ordered Cs0.5K0.5Cl (Cmcm); PBEsol; reciprocal of the direction-averaged inverse hole effective mass 2.217 m₀; modulus of rigidity (Hill average) 5.36 GPa; Young's modulus (Voigt–Reuss–Hill average) 14.43 GPa; ν (Hill average) 0.345; polycrystalline longitudinal sound velocity 2.791 km s⁻¹
Pt2NbSi3 (Pmc2_1); rev-vdW-DF2; V/N 15 A^3/atom